Calculated properties

## (001) AgCuIn2Te4 surface in I-4, terminated by a half-occupied layer of Te over AgIn, from the bulk band edges
DFT-HSE06 results
valence band maximum below the vacuum level: 4.76 eV

## ZnTe in P63mc, Co(Zn), 2b site (1/3, 2/3, 0.12)
DFT-HSE06 results
remark: further charges may be stable
E(-1/0) - E_VBM: 1.55 eV
E_CBM - E(-1/0): 0.78 eV

## orthorhombic NiSi in Pnma, migration of the O interstitial
DFT-r2SCAN results
migration barrier along [0 1 0]: 0.50 eV
upper-bound estimate of the three-dimensional migration energy barrier: 0.94 eV

## (0001) Be surface in P63/mmc, terminated by Be over Be
DFT-r2SCAN results
γ_surf: 1.80 J/m2
measured: Be (hcp, P63/mmc): mean surface energy 1 J/m²

## hexagonal perovskite Ba3MgIr2O9
DFT-r2SCAN results
average volume per atom: 13.6 Å³ per atom

## SrHfO3 in Pnma, O(i)
DFT-HSE06 results
E(+1/+2) - E_VBM: 0.57 eV
E_CBM - E(+1/+2): 5.29 eV
E(0/+1) - E_VBM: 0.58 eV
E_CBM - E(0/+1): 5.28 eV
E(-2/0) - E_VBM: 2.84 eV
E_CBM - E(-2/0): 3.02 eV

## (130) Ba3Sb4 surface in Fdd2, terminated by 0.5 Ba (out of 3 Ba) over a half-occupied layer of Sb, a half-occupied layer of Sb and Sb, from the bulk band edges
r²SCAN+rVV10 results
electron affinity (EA): 3.20 eV

## YBO3 in Cmcm, neutral B vacancy, site 4c at 0 0.42 0.25, B-rich
DFT-r2SCAN results
E_f: 9.77 eV